{"compound": "SrAuSi3", "space_group": "I4mm", "method": "PBEsol", "density of states within about 0.2 eV of the Fermi level [states/eV per atom]": 0.248}
{"compound": "(001)-oriented Ru3Ga4 surface", "space_group": "No. 12", "system": "4.8 Å film", "method": "PBEsol", "density of states within about 0.2 eV of the Fermi level [states/eV per atom]": 1.210}
{"compound": "(110)-oriented rock-salt HfN surface", "space_group": "No. 225", "system": "11.3 Å film", "method": "rVV10", "density of states within about 0.2 eV of the Fermi level [states/eV per atom]": 0.457}
{"compound": "(100)-oriented Co2NiSi6 surface", "space_group": "No. 71", "system": "5.7 Å film", "method": "PBE", "density of states within about 0.2 eV of the Fermi level [states/eV per atom]": 0.485}
{"compound": "(0001)-oriented NbC surface", "space_group": "No. 194", "system": "6.7 Å film", "method": "revPBE", "density of states within about 0.2 eV of the Fermi level [states/eV per atom]": 0.319}
{"compound": "(001)-oriented Pd4S surface", "space_group": "No. 114", "system": "8.3 Å film", "method": "PBEsol", "density of states within about 0.2 eV of the Fermi level [states/eV per atom]": 0.614}
{"compound": "(11-20)-oriented WC-type NbN surface", "space_group": "No. 187", "system": "8.9 Å film", "method": "PBEsol", "density of states within about 0.2 eV of the Fermi level [states/eV per atom]": 0.554}
{"compound": "AuIn4", "space_group": "Ccce", "system": "(110) surface, 8.6 Å film", "method": "PBE", "density of states within about 0.2 eV of the Fermi level [states/eV per atom]": 0.422}